Computed values

Formula  Symmetry  Case  Functional  Mean strain normal to the load axis [%]
2H-elemental silicon  -  +1.2% [11̄00] uniaxial strain  DFT (PBEsol)  -0.233
RuCo2Si6  P-3m1  +3% uniaxial strain along [0001]  DFT (PBEsol)  -1.112
Co₃Ge₂SiTi₃  P6̄  +2.4% [11̄00] uniaxial strain  r2SCAN meta-GGA  -0.685
Bi₂CaMg₂  P3̄m1  -1% [11̄00] uniaxial strain  DFT (PBEsol)  0.275
MgNi4S6  R-3  -0.5% uniaxial strain along [0001]  r2SCAN meta-GGA  0.155
Pt₂Se₆Sn  P3̄m1  -0.8% [11̄00] uniaxial strain  PBE+D3(BJ)  0.335
F₃Li₂Na  I4/mmm  -1% [001] uniaxial strain  DFT (PBE)  0.265
ordered Si₀.₅Ge₀.₅  P3m1  -0.5% [11̄00] uniaxial strain  DFT (PBE)  0.093